DFT results

Within rev-vdW-DF2, cyclo[C(CHCH3)CHCHCHCHCH] adsorbed on Ru(10-11) (remark: this method missed its lab check) is found to have a formation energy w.r.t. CH₄(g) + H₂(g) of 4.74 eV.